{"formula": "InAs", "sg": "F-43m", "case": "slip by 1/6[11-2] on (111), in the glide set, with 2×10²⁰ free holes per cm³", "xc": "r2SCAN", "remark": "not checked against measurements", "unstable stacking fault energy (relaxed only along the normal) [mJ/m²]": 986, "fraction of the slip at the energy's maximum (relaxed only along the normal)": 0.5, "greatest restoring stress (relaxed only along the normal) [GPa]": 12.61, "fault energy after the whole slip (relaxed only along the normal) [mJ/m²]": 28.7}
{"formula": "Mo(C6H6)2 on Mo(111)", "xc": "rev-vdW-DF2", "remark": "this method missed its lab check on binding energies", "harmonic free energy of adsorption at 10 Pa (200 °C) [eV]": -0.26, "harmonic free energy of adsorption at 10 Pa (300 °C) [eV]": -0.01, "harmonic free energy of adsorption at 10 Pa (400 °C) [eV]": 0.24}
{"formula": "amorphous GaZnO_x (Ga/Zn = 5/1)", "case": "O atom (bonded to 1 Ga and 2 Zn; to 2 Ga and 1 Zn without the defect; 3.67 Å from the defect) at interstitial H (charge -1; as a hydroxyl; nearest metals Ga at 2.3 Å, Ga at 2.4 Å, Ga at 2.4 Å, Ga at 2.9 Å and Ga at 3.0 Å)", "xc": "r2SCAN", "remark": "not checked against measurements; a learned potential made the glass; metals trap two of the electrons, and in HSE06 such forms are almost never as stable as charge +1; without the cell's charged background, about 0.2 eV higher per unit of positive charge; with the core hole its sign may differ", "initial-state O 1s binding-energy shift (relative to its element's mean in the defect-free film) [eV]": -0.35, "initial-state O 1s binding-energy shift (relative to the same atom without the defect) [eV]": -0.40}
{"formula": "gas-phase dissociation RhMeF⁻ → RhF⁻ + CH3", "xc": "ωB97M-V//ωB97X-D3(BJ)", "remark": "not checked against measurements; a ground state's spin is unsure", "dissociation energy at 0 K [eV]": 3.03}
{"formula": "the gas-phase reaction Al(iPr-amd)(CH3)2 → Al(CH3)3 + CH3CH(CH3)NCNCH(CH3)CH3", "case": "iPr-amd: N,N'-diisopropylacetamidinate", "xc": "rev-vdW-DF2//PBE0-D3(BJ)", "remark": "not checked against measurements", "reaction enthalpy at 298 K [kJ/mol]": 250.6}
{"formula": "gas-phase reaction AlF3 + NH3 → AlF2(NH2) + HF", "xc": "ωB97M-V//PBE0-D3(BJ)", "remark": "not checked against measurements", "reaction enthalpy at 298 K [kJ/mol]": 72.2, "Gibbs energy of reaction at 298 K and 1 bar [kJ/mol]": 71, "Gibbs energy of reaction at 500 K and 1 bar [kJ/mol]": 70, "Gibbs energy of reaction at 700 K and 1 bar [kJ/mol]": 68}
{"formula": "amorphous InGaO_x (In/Ga = 3/1)", "case": "18 Ga atoms, quenched, defect-free, sample ID 4", "xc": "r2SCAN", "remark": "such values missed their lab check; a learned potential made the glass", "mean size of the quadrupole coupling C_Q of ⁷¹Ga (over all) [MHz]": 15.2, "mean size of the quadrupole coupling C_Q of ⁷¹Ga (over the 10 bonded to 4 O) [MHz]": 15.2, "mean size of the quadrupole coupling C_Q of ⁷¹Ga (over the 7 bonded to 5 O) [MHz]": 16.3}
{"formula": "Cu", "sg": "Fm-3m", "case": "Ta-Cl pair (Ta on Cu's site and Cl on Cu's site), 108-site supercell, 4.58 Å apart, on lattice sites 4.37 Å apart, sharing 2 host neighbours", "xc": "PBEsol on rescaled r²SCAN geometries", "remark": "the same calculation in r2SCAN missed its lab check on indium's pairs in Cu and Ag; the interaction reaches far, so further shells and periodic images may matter", "binding energy (positive if they attract) [eV]": 0.079}
{"formula": "MgO", "sg": "Fm-3m", "case": "Ge on Mg's site, charge +2, no free-carrier scattering, 1e20 defects/cm³", "xc": "r²SCAN + T-matrix and Boltzmann transport", "remark": "this method missed its lab check on dopants that give free carriers", "lattice thermal conductivity at 300 K (with only the defect's mass change) [W/(m K)]": 45.3}
{"formula": "dissociative ionization of gaseous HO2 into O2 + H⁺ + 2 e⁻ by electron impact", "case": "parent molecule: hydroperoxyl radical", "xc": "ωB97M-V//ωB97X-D3(BJ)", "remark": "not checked against measurements", "thermochemical threshold energy at 0 K [eV]": 15.50}
{"formula": "Zn at the Σ5 (001) twist grain boundary in fcc Rh", "case": "one solute atom per 0.72 nm²", "xc": "RPBE", "remark": "the same calculation in r2SCAN missed its lab check", "segregation energy from a substitutional site in bulk Rh (negative if bound) (most stable site) [eV]": -0.21}
{"formula": "amorphous InGaZnO4 of low density (5.53 g/cm³)", "case": "In atom (neighbours O at 2.05, 2.30, 2.33 and 2.35 Å; nearest metal In at 3.22 Å; 2.09 Å from the defect) with the most spin in its sphere at an O vacancy (charge +1; the missing O was bonded to 3 In; nearest metals In at 2.1 Å, In at 2.3 Å, In at 2.4 Å, Ga at 3.6 Å and Zn at 3.7 Å)", "xc": "r2SCAN", "remark": "not checked against measurements; a learned potential made the glass; this method's Ga and In couplings were 30 to 70% too small in two measured radicals; the isotropic part lacks core polarization; this form is never the stable one in HSE06", "isotropic ¹¹⁵In hyperfine coupling [MHz]": 5000, "principal ¹¹⁵In hyperfine value (smallest in size) [MHz]": 4939, "principal ¹¹⁵In hyperfine value (middle in size) [MHz]": 4943, "principal ¹¹⁵In hyperfine value (largest in size) [MHz]": 5117}
{"formula": "BCl3 on 4H-SiC(0001) terminated by one OH group per surface Si atom", "case": "molecularly adsorbed at 1.02 per nm²", "xc": "r²SCAN+rVV10", "remark": "an idealized termination", "shortest nonbonded distance from adsorbate Cl to surface H [Å]": 2.69, "largest change in B-Cl bond length on adsorption [Å]": 0.004}
{"formula": "SiO2(101) surface (α-cristobalite) bearing 4.9 OH/nm² as single silanols", "case": "reaction O-Hf(MeCp)2(OMe)* + H2S → O-Hf(MeCp)2(SH)* + MeOH (co-reactant's ligand exchange; following O-H* + Hf(MeCp)2Me(OMe) → O-Hf(MeCp)2(OMe)* + CH4; the grafted Hf is bonded to one O of the surface), surface cell area 1.63 nm²", "xc": "transition-state theory on r²SCAN+rVV10", "remark": "this method missed its lab check on barriers; a higher saddle may lie on the way", "log10 of the rate of crossing the barrier in s⁻¹ (from the gas at 1 Torr, per free site, 100 °C)": -6.3, "log10 of the rate of crossing the barrier in s⁻¹ (from the gas at 1 Torr, per free site, 200 °C)": -4.5, "log10 of the rate of crossing the barrier in s⁻¹ (from the gas at 1 Torr, per free site, 300 °C)": -3.3, "log10 of the rate of crossing the barrier in s⁻¹ (from the gas at 1 Torr, per free site, 400 °C)": -2.4, "log10 of the rate constant of crossing the barrier in s⁻¹ (from the adsorbed state, 100 °C)": -1.6, "log10 of the rate constant of crossing the barrier in s⁻¹ (from the adsorbed state, 200 °C)": 1.3}
{"formula": "monocation [Fe(C2H4NO2)(H2O)4]⁺ in water solution", "case": "octahedral, quintet, ligand bound by 1 amine N and 1 carboxyl O; ligand, in any protonation state: glycinate", "xc": "ωB97M-V/SMD//B3LYP-D4 with no outer waters", "Wiberg bond order from Fe to the ligand's carboxyl O": 0.23, "Wiberg bond order from Fe to the ligand's amine N": 0.19, "lowest Wiberg bond order from Fe to water": 0.14, "highest Wiberg bond order from Fe to water": 0.15}
{"formula": "clean (110) surface of W", "case": "reaction Mo(CO)6 → Mo(CO)5* + CO* (dissociative adsorption), surface cell area 1.13 nm²", "xc": "rev-vdW-DF2//r²SCAN+rVV10", "remark": "r2SCAN+rVV10 missed its lab check on barriers; a barrierless path may exist; a lower path may exist", "activation barrier (from the adsorbed state) [eV]": -0.04, "transition-state energy (relative to the separated reactants) [eV]": -4.48, "reverse barrier [eV]": 0.64, "overall barrier (largest rise from any state to a later one) [eV]": 0.00}
{"formula": "pair of neutral Zn and Xe atoms in vacuum", "case": "energetically lowest electronic state obtained", "xc": "scalar-relativistic r²SCAN", "highest occupied orbital energy (1.3 Å apart) [eV]": -3.39, "highest occupied orbital energy (1.4 Å apart) [eV]": -3.45, "highest occupied orbital energy (1.5 Å apart) [eV]": -3.50, "highest occupied orbital energy (1.6 Å apart) [eV]": -3.57, "highest occupied orbital energy (1.8 Å apart) [eV]": -3.75, "highest occupied orbital energy (2 Å apart) [eV]": -4.01}
{"formula": "(In, Nb) co-doped monoclinic HfO2 (P21/c) with 6.25% In and 6.25% Nb on the cation sites", "case": "zero stress, one Hf28In2Nb2O64 special quasirandom structure (SQS)", "xc": "r2SCAN", "remark": "not checked against measurements", "calculated band gap (counting any defect levels) [eV]": 3.46}
{"formula": "aqueous cleavage of the Si-Si bond of SiH3-SiH3 (a cluster model of silicon) by acid hydrolysis with H3O⁺", "case": "direct mechanism with no adduct intermediate, 3 additional explicit waters, etchant concentration 1 mol/L", "xc": "ωB97M-V/C-PCM//B3LYP-D4", "remark": "this method missed its lab check; probably too high, as the hydronium must stay beside the bond", "Gibbs energy of the reactant complex relative to the separated reactants (25 °C) [kJ/mol]": 40.7, "Gibbs energy of the transition state relative to the separated reactants (Si-O forms, Si-Si breaks and 2 H transfers, 25 °C) [kJ/mol]": 177.3, "Gibbs energy of the product complex relative to the separated reactants (25 °C) [kJ/mol]": -28.2}
{"formula": "the aqueous cleavage of the Si-F bond of Si(OH)3-F by water (helped by NH4⁺)", "case": "3 further explicit waters, etchant at 1 mol/L, associative path", "xc": "PBE0-D3(BJ)/SMD//B3LYP-D4", "remark": "this method missed its lab check", "Gibbs energy of the reactant complex relative to the separated reactants (25 °C) [kJ/mol]": 8.7, "Gibbs energy of the first transition state relative to the separated reactants (Si-O forms, 25 °C) [kJ/mol]": 44.8, "Gibbs energy of the first intermediate relative to the separated reactants (adduct, 25 °C) [kJ/mol]": 39.1, "Gibbs energy of the second intermediate relative to the separated reactants (adduct, 25 °C) [kJ/mol]": 44.3, "Gibbs energy of the third transition state relative to the separated reactants (Si-F breaks and 2 H transfers, 25 °C) [kJ/mol]": 72.1, "Gibbs energy of the product complex relative to the separated reactants (25 °C) [kJ/mol]": 27.8}
{"formula": "the reaction P2* → 2 P* on Si-terminated PtSi(011) (axes b < a < c)", "xc": "harmonic transition-state theory on RPBE//rev-vdW-DF2", "log10 of the forward rate constant in s⁻¹ (200 °C)": 4.7, "log10 of the forward rate constant in s⁻¹ (300 °C)": 6.2, "log10 of the forward rate constant in s⁻¹ (400 °C)": 7.2, "log10 of the backward rate constant in s⁻¹ (300 °C, per site at unit coverages)": 13.0}
{"formula": "monoclinic hafnium dioxide", "sg": "No. 14", "case": "N_O–N_O, charge +2, spin 1, on the O site with 3 Hf at a mean 2.08 Å and the O site with 3 Hf at a mean 2.08 Å, about C1 symmetry, nucleus: O with 3 Hf at 2.06 to 2.11 Å, 2.66 Å from the atom with the most spin, mean of 2 alike", "xc": "HSE06", "principal ¹⁷O hyperfine value (smallest in size) [MHz]": -2.09, "principal ¹⁷O hyperfine value (middle in size) [MHz]": -2.15, "principal ¹⁷O hyperfine value (largest in size) [MHz]": -8.59, "core-polarization part of the isotropic ¹⁷O hyperfine coupling [MHz]": 1.56}
{"formula": "ligand-loss step Al(CH3CH(CH2)CH3)3I(ad) → Al(CH3CH(CH2)CH3)2I(ad) + CH3CH(CH2)CH3(ad) on the Al/Sc-terminated Al3Sc(111) slab", "xc": "harmonic transition-state theory on rev-vdW-DF2", "remark": "this method missed its lab check on barriers; an adsorbate has partly split", "log10 of the forward rate constant in s⁻¹ (200 °C)": 6.9, "log10 of the forward rate constant in s⁻¹ (300 °C)": 7.8, "log10 of the forward rate constant in s⁻¹ (400 °C)": 8.4, "log10 of the backward rate constant in s⁻¹ (300 °C, per site at unit coverages)": 2.3}
{"formula": "organosilica glass (SiCOH) with Si:CH3 = 3:1 (model composition Si30C10O55H30)", "case": "reaction Si-CH3 + H2 → Si-H + CH4 of one molecule with one Si-CH3 bond, attack at the Si of one SiO3C1 unit, 1.83 Å bond taken as typical, leaving C attached to 3 H and 1 Si at 110°, 111° and 112° to this bond", "xc": "rev-vdW-DF2 on r²SCAN+rVV10 geometries", "remark": "barely checked against measurements; the glass is a bond-switching model; other bonds change too; probably about 0.2 eV too low, to judge by coupled cluster on molecules", "transition-state energy (relative to the free gas and the empty glass) [eV]": 2.92, "activation barrier (from the molecule's lowest state beside the bond) [eV]": 2.90}
{"formula": "gas-phase reaction of RhCl(CO) with SiH2Cl2 giving the oxidative-addition product Rh(SiH2Cl)Cl2(CO)", "xc": "CCSD(T)//ωB97X-D3(BJ)", "remark": "the same calculation in ωB97M-V missed its lab check on activation energies; a lower saddle may exist; its basis overbinds saddles with such heavy atoms, so the barrier is probably too low", "transition-state enthalpy at 298 K (relative to the separated reactants, singlet path, step 1 of 2) [kJ/mol]": -46.5}
{"formula": "perovskite PbTiO3", "case": "(001) film at -1% biaxial strain, space group Cm", "xc": "PBEsol", "remark": "not checked against measurements; functionals give different space groups", "lowest zone-center optical phonon (20-atom cell, no LO-TO splitting) [cm-1]": 43, "highest zone-center optical phonon (20-atom cell, no LO-TO splitting) [cm-1]": 792}
{"formula": "bare ruthenium(0001)", "case": "tricarbonyl(trimethylenemethane)ruthenium adsorbed on a full inhibitor layer of trimethylamine (bound by NMe3 → C3H8N* + ½ H2; 3.2 per nm²), 1.57 nm² surface unit cell", "xc": "r²SCAN+rVV10", "remark": "it binds more strongly between the inhibitors", "shortest distance from the molecule's H to an inhibitor's H [Å]": 2.24, "height of the precursor's Ru above the undisturbed layer's top heavy atom [Å]": 2.9, "net Bader charge of the adsorbed molecule [e]": -0.04}
{"formula": "aqueous cleavage of the Zn-O bond of Zn(OH)(H2O)2-OIn(OH)2(H2O) (a cluster model of an oxide of In, Ga, Zn or Sn, such as IGZO or ITO) by HF with H3O⁺", "case": "pathway with the new ligand coordinating to the metal first, 3 additional explicit waters, preformed etchant complex at 1 mol/L", "xc": "ωB97M-V/SMD//B3LYP-D4", "remark": "this method missed its lab check; the change with temperature is unreliable; the metal has fewer neighbors than in many solids, so may react far more easily than its film; the metal may hold too few waters; ωB97M-V's barriers on metals are below measured ones; forms with a further bridge, which can be much lower, were left out", "Gibbs energy barrier at 80 °C (largest rise from the reactants or any minimum reached first) [kJ/mol]": 39.3, "log10 of the Eyring rate per bond in s⁻¹ (80 °C, 1 mol/L of preassociated etchant)": 7.1}
{"formula": "gaseous BH2(CF3)", "case": "name: (trifluoromethyl)borane", "xc": "ωB97X-D3(BJ)", "zero-point energy [eV]": 0.941, "lowest harmonic wavenumber [cm-1]": 122, "highest harmonic wavenumber [cm-1]": 2762}
{"formula": "AlN(10-10), with one F on each top Al and one H on each top N, after adsorbing 4.3 HF per nm²", "case": "surface unit cell of 0.93 nm²", "xc": "r²SCAN+rVV10", "remark": "a rebuilt layer, which a real surface needn't reach", "number of broken back bonds in the cell": 4}
{"formula": "pre-reactive complex for the oxidative addition reaction PtCl2(CO)2 + N2H4 → Pt(NH2)2Cl2(CO)2 in the gas phase", "case": "S = 0", "xc": "ωB97M-V//ωB97X-D3(BJ)", "remark": "not checked against measurements", "enthalpy at 298 K relative to the separated reactants [kJ/mol]": -28.3}
{"formula": "free-standing (112)-oriented anatase TiO2 film (I41/amd, 6 cation layers thick)", "case": "29 Å² surface cell, 1 H2O added to each of the top and bottom faces", "xc": "r²SCAN on r²SCAN+rVV10 geometries", "remark": "not checked against measurements; these methods wrongly put other TiO2 phases below rutile", "energy relative to the bulk rutile (P42/mnm) phase and free H2O at 0 K [meV per cation]": 50.8, "energy of the crystal that it was cut from relative to the bulk rutile (P42/mnm) phase [meV per cation]": -42.5}